At the r2SCAN level, Pd14CuAs (space group Amm2) shows an electrons per atom (filled shells, Pd 4d) of 9.3, a band centre from the Fermi level (filled shells, Pd 4d) of -2.53 eV, an electrons per atom (filled shells, Cu 3d) of 9.8, a band centre from the Fermi level (filled shells, Cu 3d) of -2.06 eV, an electrons per atom (filled shells, As 4s) of 1.6 and a band centre from the Fermi level (filled shells, As 4s) of -11.81 eV. At the r2SCAN level, Ba2CrH6 (space group Fm-3m) shows an electrons per atom (filled shells, Ba 5p) of 6.0, a band centre from the Fermi level (filled shells, Ba 5p) of -14.84 eV, an electrons per atom (filled shells, Cr 3d) of 5.1, a band centre from the Fermi level (filled shells, Cr 3d) of -3.56 eV, an electrons per atom (filled shells, H 1s) of 1.4 and a band centre from the Fermi level (filled shells, H 1s) of -4.99 eV.